Formula & Case & Method & Remark & Reverse reaction barrier with respect to separately adsorbed products [eV] \\
\hline
the reaction Ru(C6H6)(chd)* → Ru(cyclo[CCHCHCHCHCH])(chd)* + H* on Ru(0001) precovered with 2.5 CN per nm² & 1.59 nm² cell, chd: 1,3-cyclohexadiene & optB88-vdW//rev-vdW-DF2 & the same calculation in rev-vdW-DF2 missed its lab check on clean surfaces' barriers; an adsorbate's ring lies on the surface, and has nearly left its metal & 3.49 \\
elementary step Si$_{3}$H$_{8}$(ads) → SiH$_{3}$SiHSiH$_{3}$(ads) + H(ads) on CsCl-structured RuSi(110) terminated by both Ru and Si, at a trimethylenemethane precoverage of 2.1 nm⁻² & 0.97 nm² cell, tmm: trimethylenemethane & RPBE//rev-vdW-DF2 & the surface itself rearranges; a bond is so stretched that an adsorbate may be little more than its pieces; the layer rearranges into a higher form than its reference, and a lower one may exist; the barrier may be far too high, as the path may not begin at the reactant's lowest pose & 0.56 \\
dissociation of adsorbed H$_{2}$ into 2 H adatoms on Mo(110) with PF$_{3}$ preadsorbed at 3.6 nm⁻² & slab cell with a surface area of 1.12 nm² & RPBE//rev-vdW-DF2 & - & 1.05 \\